| crystal | symmetry | method | remark | energy of mixing from HfSi2 and ZrSi2 in the Cmcm structure [meV/atom] |
|---|---|---|---|---|
| ordered Hf0.75Zr0.25Si2 | Cm | WC | doubtful: it includes the strain energy of another functional's geometry | -0.663 |